Calculated properties

formula	symmetry	system	method	remark	result	measured
K2LiOCl	P4/mmm, tetragonal	-	PET-MAD-S 1.6 (machine-learned potential)	-	shear modulus (VRH average) 18.80 GPa; polycrystalline Young's modulus (Hill) 47.03 GPa; elastic constant C11 64.98 GPa; elastic constant C12 12.80 GPa; elastic constant C13 9.39 GPa; elastic constant C33 93.18 GPa	-
Os2AlInO8	P-1, triclinic	-	r²SCAN	doubtful	shear sound speed (polycrystalline) 3.519 km/s; Debye temperature ΘD from the average sound velocity 529.7 K	-
ordered Mg0.5Cd0.5Te	R3m, rhombohedral	uniaxial strain ε = -1% along [0001]	HSE	-	mean atomic volume 34.3 Å3/atom	-
Y2O2Te	I4/mmm, tetragonal	under biaxial strain of -1.6% in the (110) plane	PET-OMAD-S (machine-learned potential)	-	mean atomic volume 17.8 Å3/atom	-
wurtzite ZnSe	P63mc	-	rMGGAC	-	calculated minimum direct band gap 2.744 eV	band gap 2.8 eV (wurtzite)
Cd2GeSiAs2P2	C2, monoclinic	-	WC	doubtful: it includes the strain energy of another functional's geometry	ΔHf -0.10 eV per atom	-
NiPt5Rh2	I4/mmm, tetragonal	-	MACE-MPA-0 (machine-learned potential)	-	shear modulus (VRH average) 87.30 GPa; polycrystalline Young's modulus (Hill) 234.4 GPa; ω_max(Γ) of the simulation cell 219.2 1/cm; ΔE_mix vs. Pm-3m Ni3Rh and Pm-3m Pt3Rh -24.31 meV per atom; isotropic Poisson ratio (VRH) 0.342; aggregate compressional wave velocity VP 4.577 km/s	-
CdHg2Zn3S6	P3m1	-	Stillinger-Weber (force field)	-	elastic constant C44 25.93 GPa; isotropic Poisson ratio (VRH) 0.333; aggregate compressional wave velocity VP 4.726 km/s; shear sound speed (polycrystalline) 2.366 km/s; Debye temperature ΘD from the average sound velocity 280.9 K	-